hybrid DFT (HSE06) predicts that O13Rb2W4 (P21/c, #14) has a calculated VBM–CBM gap of 3.46 eV.
r²SCAN, of the electrons alone, at long wavelengths predicts that NaOTl (R-3m, #166) has a birefringence δ of 0.245 and an optical index n of 2.426.
r²SCAN+rVV10 gives KLiBeF4 (C2/c) a net spin moment of 0.00 μB per atom.
PBEsol, from the optical spectrum predicts that LiTiPd2 (Fm-3m) (wavelength: 633, thickness: 10) has a plasma frequency of the conduction electrons of 5.39 eV.
hybrid DFT (HSE06) predicts that Ba2F6Zn (I4/mmm, #139) has a calculated VBM–CBM gap of 7.27 eV.
r²SCAN+D4 predicts that lanthanum sulfide bromide (LaSBr) (P4/nmm, #129) has a net spin moment of 0.00 μB per atom.
r²SCAN+rVV10 predicts that LiNiSnY (F-43m, #216) has a net spin moment of 0.00 μB per atom.
DFT (r2SCAN) gives α-cadmium sulphate a static dielectric constant κ of 8.4.
DFT-PBEsol predicts that anti-CdI2-type dititanium oxide has a phonon-limited resistivity along the most conductive direction at 300 K of 14.02 micro-ohm cm, a ρ_max/ρ_min over crystal directions of 2.38, a phonon contribution to the electrical resistivity at 77 K (Ziman formula) of 1.48 micro-ohm cm, a relative temperature coefficient of the electron-phonon resistivity, d(ln ρ)/dT, at 300 K of 0.43 % per K, a Drude relaxation time at 300 K of 16.0 fs and a plasma frequency (PBEsol) of 3.65 eV.
DFT (r2SCAN) gives LiPSn (R3m, #160) (remark: without LO-TO splitting) a highest-frequency Γ mode without LO–TO splitting of 353 cm-1.
G0W0 with spin-orbit coupling predicts that Ge2SeBr2 (Pmn21) has a calculated VBM–CBM gap of 1.65 eV.
r²SCAN+rVV10 predicts that uranyl molybdate (UMoO6) (R3, #146) has a net spin moment of 0.00 μB per atom.